PbHg2Te3 (Cmc21); r2SCANh; calculated band gap 1.7 eV
BiEuLi (P63/mmc); DFT (PBEsol); calculated band gap 0.0 eV